the reaction RhCp(CO)2(g) + 5/2 O3(g) → Rh(s) + 3/4 CpH(g) + CO2(g) + 9/4 CO(g) + 5/2 O2(g) + 1/4 H2O(g)
functional: optB88-vdW//rev-vdW-DF2
remark: this method missed its lab check, putting depositions too far uphill
reaction energy without zero-point or thermal corrections: -7.07 eV
thermodynamic driving force as ΔG of reaction at 200 °C, each gas at 1 bar: -9.37 eV
thermodynamic driving force as ΔG of reaction at 300 °C, each gas at 1 bar: -9.83 eV
thermodynamic driving force as ΔG of reaction at 400 °C, each gas at 1 bar: -10.29 eV

the reaction CoCp(CO)2(g) + 3 SiH2Cl2(g) → CoSi2(s) + SiCl2(g) + 5/2 C2H2(g) + 2 CO(g) + H2(g) + 4 HCl(g)
functional: r²SCAN+rVV10//rev-vdW-DF2
remark: this method missed its lab check, putting depositions too far uphill
reaction energy without zero-point or thermal corrections: 10.65 eV
thermodynamic driving force as ΔG of reaction at 200 °C, each gas at 1 bar: 5.79 eV
thermodynamic driving force as ΔG of reaction at 300 °C, each gas at 1 bar: 4.88 eV
thermodynamic driving force as ΔG of reaction at 400 °C, each gas at 1 bar: 3.97 eV

reaction 2 RuCp2(g) + 3 SiH4(g) → Ru2Si3(s) + 10 C2H2(g) + 6 H2(g)
functional: RPBE//rev-vdW-DF2
remark: this method missed its lab check, putting depositions too far uphill
reaction energy without zero-point or thermal corrections: 16.39 eV
thermodynamic driving force as ΔG of reaction at 200 °C, each gas at 1 bar: 7.21 eV
thermodynamic driving force as ΔG of reaction at 300 °C, each gas at 1 bar: 5.51 eV
thermodynamic driving force as ΔG of reaction at 400 °C, each gas at 1 bar: 3.79 eV

reaction Ti(C6H6)2(g) + 2 Al(CH3)2Cl(g) + 39/2 H2(g) → TiAl(s) + Al(CH3)Cl2(g) + 15 CH4(g)
functional: optB88-vdW//rev-vdW-DF2
remark: this method missed its lab check, putting depositions too far uphill
reaction energy without zero-point or thermal corrections: -14.99 eV
thermodynamic driving force as ΔG of reaction at 200 °C, each gas at 1 bar: -8.64 eV
thermodynamic driving force as ΔG of reaction at 300 °C, each gas at 1 bar: -7.94 eV
thermodynamic driving force as ΔG of reaction at 400 °C, each gas at 1 bar: -7.18 eV

reaction Mo(C6H6)(CO)3(g) + 3/4 CH3CH(CH3)OH(g) → Mo(s) + 5/4 C6H6(g) + 3/4 CH3C(CH3)O(g) + 3/2 CO2(g)
functional: optB88-vdW//rev-vdW-DF2
remark: this method missed its lab check, putting depositions too far uphill
reaction energy without zero-point or thermal corrections: -0.72 eV
thermodynamic driving force as ΔG of reaction at 200 °C, each gas at 1 bar: -1.82 eV
thermodynamic driving force as ΔG of reaction at 300 °C, each gas at 1 bar: -2.04 eV
thermodynamic driving force as ΔG of reaction at 400 °C, each gas at 1 bar: -2.25 eV

reaction Ru(cod)(CO)3(g) + 19 H2O(g) → Ru(s) + 11 CO2(g) + 25 H2(g), cod: 1,5-cyclooctadiene
functional: r²SCAN+rVV10//rev-vdW-DF2
remark: this method missed its lab check, putting depositions too far uphill
reaction energy without zero-point or thermal corrections: 9.92 eV
thermodynamic driving force as ΔG of reaction at 200 °C, each gas at 1 bar: -2.80 eV
thermodynamic driving force as ΔG of reaction at 300 °C, each gas at 1 bar: -4.52 eV
thermodynamic driving force as ΔG of reaction at 400 °C, each gas at 1 bar: -6.31 eV

reaction Ru(C6H6)(chd)(g) + 6 Al(C2H5)3(g) → RuAl6(s) + 2 C6H6(g) + 17/2 C2H4(g) + 19/2 C2H6(g) + 1/2 H2(g), chd: 1,3-cyclohexadiene
functional: r²SCAN+rVV10//rev-vdW-DF2
remark: this method missed its lab check, putting depositions too far uphill
reaction energy without zero-point or thermal corrections: -2.68 eV
thermodynamic driving force as ΔG of reaction at 200 °C, each gas at 1 bar: -11.07 eV
thermodynamic driving force as ΔG of reaction at 300 °C, each gas at 1 bar: -12.70 eV
thermodynamic driving force as ΔG of reaction at 400 °C, each gas at 1 bar: -14.28 eV

reaction Mo(PF3)6(g) + Si2Cl6(g) + 3 H2(g) → MoSi2(s) + 6 PF3(g) + 6 HCl(g)
functional: RPBE//rev-vdW-DF2
remark: this method missed its lab check, putting depositions too far uphill
reaction energy without zero-point or thermal corrections: 4.46 eV
thermodynamic driving force as ΔG of reaction at 200 °C, each gas at 1 bar: -1.35 eV
thermodynamic driving force as ΔG of reaction at 300 °C, each gas at 1 bar: -2.46 eV
thermodynamic driving force as ΔG of reaction at 400 °C, each gas at 1 bar: -3.55 eV